Calculated properties

## Si<sub>2</sub>H<sub>6</sub>(a) → SiH<sub>3</sub>SiH<sub>2</sub>(a) + H(a) on Si-terminated TaSi<sub>2</sub>(10-12) predosed to a coverage of 9.2 Cl atoms/nm², slab cell with a surface area of 1.53 nm²
optB88-vdW//rev-vdW-DF2 results
remark: the same calculation in rev-vdW-DF2 missed its lab check on clean surfaces' barriers; the layer has a lower arrangement that the search missed; the surface itself rearranges; counts from the reactant's rearranged layer; the top may be too high, as its layer is in a higher form than the reactant's; may include a further rebuilding of the surface; the layer is metastable; no saddle was found on the path; it binds differently on the clean surface; the clean surface's value is doubtful
difference in the proposed energy profile's maximum, precovered minus clean surface, with the gas phase as energy zero: 2.44 eV

## reaction Co(tmeda)Cl2* → Co(tmeda)Cl* + Cl* on Co/Si-terminated CoSi(100) precovered with 2.6 N(CH3)2 per nm², 1.56 nm² cell, tmeda: tetramethylethylenediamine
RPBE//rev-vdW-DF2 results
remark: no saddle was found on the path; the top lies below the separated reactants or products
difference in the proposed energy profile's maximum, precovered minus clean surface, with the gas phase as energy zero: 1.68 eV